First-principles data

| crystal | space group | system | method | remark | result |
|---|---|---|---|---|---|
| alpha-quartz SiO$_{2}$ | P3$_{2}$21, no. 154 | substitutional Be on the Si site (Be$_{\mathrm{Si}}$), charge -1, spin 1/2, about C1 symmetry, nucleus: Si with 4 O at 1.61 to 1.63 Å, 3.51 Å from the atom with the most spin | DD-PBE0 on HSE06 geometries | the isotropic part lacks core polarization | ²⁹Si isotropic hyperfine coupling constant 17.1 MHz; anisotropic part b of the silicon-29 hyperfine interaction (where A∥ = a + 2b) -1.84 MHz |
| MoI$_{4}$(g) + 3 SiH$_{3}$N(CH$_{3}$)$_{2}$(g) → MoSi$_{2}$(s) + SiI$_{4}$(g) + 3 CH$_{3}$NCH$_{2}$(g) + 6 H$_{2}$(g) | - | - | rev-vdW-DF2 | this method missed its lab check, putting depositions too far uphill | ΔE$_{rxn}$ (electronic) 0.92 eV; reaction Gibbs energy at 200 °C with all gaseous species at partial pressures of 1 bar -2.99 eV; reaction Gibbs energy at 300 °C with all gaseous species at partial pressures of 1 bar -3.66 eV; reaction Gibbs energy at 400 °C with all gaseous species at partial pressures of 1 bar -4.34 eV |
| O$_{3}$ adsorbate on a clean MgO(100) substrate | - | coverage 0.71 per nm², intact | r2SCAN+rVV10 | the gap nearly closes, so it's sensitive to the cell and method | net atoms-in-molecules (Bader) charge on the adsorbate -0.42 e; shift in the local vacuum level above the surface upon adsorption 0.20 eV |
| Al(N(CH3)2)(CH3) adsorbed on Mo(111) | - | - | r2SCAN+rVV10//rev-vdW-DF2 | the same calculation in rev-vdW-DF2 missed its lab check | formation energy referenced to solid Al and gas-phase CH$_{4}$, NH$_{3}$ and H$_{2}$ -0.77 eV |
| neutral C atom interacting with a neutral Y atom in vacuum | - | lowest electronic state found, head-on collision, by centre-of-mass energy | scalar-relativistic CCSD(T) | not checked against measurements | internuclear separation at closest approach for E = 1 eV 1.454 Å; internuclear separation at closest approach for E = 3 eV 1.381 Å; internuclear separation at closest approach for E = 10 eV 1.231 Å; internuclear separation at closest approach for E = 30 eV 1.047 Å; internuclear separation at closest approach for E = 100 eV 0.819 Å; internuclear separation at closest approach for E = 300 eV 0.603 Å |
| rutile TiO2 with 1 Al for Ti and 1 F for O in 8 formula units | - | lowest arrangement found, (101) film clamped to the lattice of MoO2, space group P1, the ideal rutile cell's axes, single domain at 0 K and fixed strain | r2SCAN+rVV10 with PBEsol's Born charges and ε∞ | this method missed its lab check; functionals disagree on how polar it is; for one orientation of the dopants; the cell is polar, so this may be a frozen ferroelectric's response; undoped rutile TiO2 comes out much too soft | out-of-plane ε$_{r}$ between E = −1 and +1 MV/cm 109; change in out-of-plane polarization from 0 to 1 MV/cm, for the stiffer sign of the field 8.30 μC cm⁻²; out-of-plane W$_{st}$ at 1 MV/cm (stiffer field polarity) 3.85 J/cm³ |
| breakdown of CNC(CH3)NC already adsorbed on ruthenium (10-15) into CH3CNC* and CN* | - | - | rev-vdW-DF2 | not checked against measurements | reaction energy for separately adsorbed reactants and products -0.59 eV |
| OH-terminated amorphous InGaZnO$_{4}$ (6.9 OH nm⁻²) | - | Ga atom (in C2H6GaO; bonded to C and O, and to 2 O of the surface) of the adsorbed product of the step O-GaEt2* + H2O → O-GaEt(OH)* + C2H6 (earlier: GaEt3 binds at O-H and loses Et as C2H6), coverage 0.86 per nm² | r2SCAN+rVV10 | one small patch, and a learned potential made the glass; the surface is metastable, as it has a lower form; the product may have lower forms | bond distance R(Ga–C) 1.94 Å; bond distance R(Ga–O) 1.98 Å; closest Ga–O contact distance to the surface 1.84 Å; maximum Ga–O bond distance to the substrate 1.88 Å; height above the topmost non-hydrogen atom of the adsorbate-free surface 0.8 Å |
| Al4Ca | I4/mmm | r2SCAN structure | HSE06 + Boltzmann transport with a constant mean free path | the same calculation in r2SCAN missed its lab check; the mean Hall coefficient's sign depends on the scattering that is assumed; so anisotropic that a polycrystal's value can lie far from the mean | low-field Hall coefficient R$_{0}$ for H ∥ a at T = 295 K -2.67 ×10⁻¹⁰ m³/C; ordinary Hall coefficient R$_{0}$ in the low-field limit (T = 295 K, H ∥ c, negative for electrons) -1.44 ×10⁻¹⁰ m³/C; orientation-averaged normal Hall coefficient at 295 K (low field, negative for n-type conduction) -2.26 ×10⁻¹⁰ m³/C |
| CCHC* dissociation into CHC* and C* on Rh(111) with 13.9 preadsorbed O atoms per nm² | - | 1.01 nm² cell | optB88-vdW//rev-vdW-DF2 | the same calculation in rev-vdW-DF2 missed its lab check on clean surfaces' barriers; the saddle has no imaginary mode on a rigid slab; the surface itself rearranges; the layer rearranges into a higher form than its reference, and a lower one may exist; the barrier may be too low, as DFT didn't follow the whole path | E$_{TS}$(covered) − E$_{TS}$(clean), both relative to the gas phase 4.18 eV |
| Al/Sc-terminated Al$_{3}$Sc(111) with adsorbed CNH$_{2}$ | - | - | rev-vdW-DF2 | this method missed its lab check | formation energy (gas-phase references: CH$_{4}$, NH$_{3}$, H$_{2}$) 1.56 eV |
| CuAl$_{2}$ | I4/mcm, no. 140 | In diffusing by the vacancy mechanism, on Al's site, paired with a vacancy of Al | DFT-r2SCAN | - | Bader charge of In in the lowest-energy configuration 0.17 e; magnetic moment of the indium atom in the minimum-energy configuration 0.0 μB; relaxation volume Ω$_{rel}$ of the lowest-energy state 1.4 Å³; closest In-Cu contact in the lowest-energy structure 2.74 Å; closest In-Al contact in the lowest-energy structure 2.96 Å |
| substitutional V atom occupying the Nb site at the (11$\bar{2}$0) wall between 180° domains in R3c LiNbO$_{3}$ | - | the Y wall, charge 0, defect at (0, 0, 0) of the non-polar parent's rhombohedral cell, one defect per 82 Å² of wall | r2SCAN+rVV10 | not checked against measurements | E$_{b}$ to the domain wall (positive if attractive) -0.017 eV; energy difference between the two domains (absolute value) 0.000 eV |
| reaction ring-C6* → chain-C6* on δ-Ni2Si(100) | - | chain-C6: a chain of bare carbon atoms, ring-C6: a ring of bare carbon atoms | non-spin-polarized r2SCAN+rVV10//rev-vdW-DF2 in VASP | the same calculation in rev-vdW-DF2 missed its lab check; these minima needn't be the lowest | E$_{a}$,fwd (from the adjacent pre-TS minimum) 0.268 eV; reverse barrier height measured from the first local minimum past the saddle point 0.827 eV |
| non-crystalline In$_{2}$O$_{3}$ | - | In atom (bonded to 4 O and 1 H; to 5 O without the defect; 1.90 Å from the defect) at interstitial H (charge -1; as H on metal; nearest metals In at 1.9 Å, In at 1.9 Å, In at 2.6 Å, In at 2.6 Å and In at 3.8 Å) | LAK on r2SCAN geometries | such values missed their lab check, which had only other elements; a learned potential made the glass; usually not the lowest form at this charge | ¹¹⁵In NMR quadrupolar coupling parameter C_Q 300 MHz |
| a-Si$_{3}$N$_{4}$ with 4.3 NH$_{2}$/nm² and 4.3 NH/nm² | - | WF6 adsorbed on a full inhibitor layer of acetic acid (bound by AcOH + NH2* → C2H3O2* + NH3; 4.3 per nm²), less one molecule per cell,, 1.16 nm² cell, gas at 10 Pa | transition-state theory on r2SCAN+rVV10 | not checked against measurements; one patch of a glass that a learned potential made; the slab has a lower form; with estimated vibrations | lg θ$_{eq}$ for molecular adsorption at 400 °C, with no reactions considered -7.2 |
| O vacancy near the amorphous Al$_{2}$O$_{3}$/amorphous SiO$_{2}$ interface | - | 5.2 Å into the amorphous Al2O3 from interface 1, at a site bonded to 4 Al | DFT-HSE06 | one site in one model; a nearby site is lower; a lower state of another sort isn't counted; includes a wider rearrangement of the stack; a lower structure may be missing; this method missed its lab check | thermodynamic charge-state transition energy (+2/0) measured from the valence band top of amorphous Al$_{2}$O$_{3}$ 4.27 eV; separation between the amorphous Al$_{2}$O$_{3}$ conduction-band edge and the +2/0 trap level, E$_{C}$ − E$_{t}$ 1.17 eV; thermodynamic charge-state transition energy (+2/0) measured from the valence band top of amorphous SiO$_{2}$ 4.78 eV; separation between the amorphous SiO$_{2}$ conduction-band edge and the +2/0 trap level, E$_{C}$ − E$_{t}$ 2.69 eV |
| interstitial H in non-crystalline In-Zn oxide of metal ratio In:Zn = 1:1 | - | 162-atom sample no. 1, Fermi level at the conduction band minimum, against ½H2 | DFT-r2SCAN | a learned potential made the glass; the activation energy is too high, to judge by measurements | formation energy of the most stable site plus percolation barrier for migration, charge +1 -0.19 eV |
| O$_{2}$ adsorbed at the bare ($\bar{1}$11) face of monoclinic HfO$_{2}$ | - | coverage 0.76 per nm², intact | RPBE-D3//r2SCAN+rVV10 | not checked against measurements | energy of adsorption, negative when adsorption is favorable -0.09 eV |
| Si(111) with a monolayer of H (one on each outermost Si atom) | - | etch step (*Si)3Si(NH2) + H2O(g) → (*Si)2Si(NH2)(OH) + *SiH (H2O breaking the Si-Si back bond), 1.15 nm² cell | r2SCAN+rVV10 | its k-points omit Γ, so the gap may be too wide | vacuum-referenced highest occupied eigenvalue of the slab prior to the step -4.80 eV; slab conduction band minimum (CBM) including surface states, relative to vacuum, before reaction -3.37 eV |
| TiN(001)/a-HfO$_{2}$/TiN(001) MIM structure with 5.2 added oxygen atoms per nm² | - | O atom (bonded to 5 Ti at 2.05 to 2.23 Å; 0.1 Å from the defect's centre; in the electrode's outer plane) at an N vacancy (in the electrode's outer plane) in a stack | DFT-r2SCAN | one small model of the interface; the stack has a lower, rebuilt form; atoms move off their sites | Bader atomic charge Q$_{B}$(O) in the electronic ground state -1.39 e |
| rupture of the Si–N linkage of Si(NH$_{2}$)$_{3}$–NH$_{2}$ (a molecular model of silicon nitride) by HF and H$_{3}$O⁺ acting together in water | - | 3 further explicit waters, etchant at 1 mol/L, its parts already together, an alternative to the lowest path found, associative path | DLPNO-CCSD(T)/CBS//B3LYP-D4 plus ωB97M-V/SMD solvation | this method missed its lab check; ωB97M-V's Si-N barriers are far below those from measured etch rates | Gibbs free energy barrier at 25 °C (largest rise from the reactants or any preceding minimum) 31.7 kJ mol⁻¹ |
| Ir(MeCp)(chd) adsorbed on Ir(111) precovered with 7.4 O per nm² | - | 1.61 nm² cell, chd: 1,3-cyclohexadiene | rev-vdW-DF2 | an adsorbed state may be short-lived | closest C(ads)–Ir(surf) contact 2.16 Å; maximum Ir-C bond length within the adsorbate 2.33 Å; largest C-C bond length inside the adsorbate 1.54 Å; intramolecular C–H bond length of the adsorbed species 1.18 Å |
| SiH$_{3}$N(CH$_{3}$)$_{2}$(ads) → N(CH$_{3}$)$_{2}$(ads) + SiH$_{3}$(ads) on Mo$_{5}$Si$_{3}$(110) with Si termination | - | - | r2SCAN+rVV10//rev-vdW-DF2 | the same calculation in rev-vdW-DF2 missed its lab check; further bonds break past the saddle | E$_{a}$ from the adsorbed reactant 0.58 eV; apparent activation energy relative to the gas-phase reactant -1.06 eV |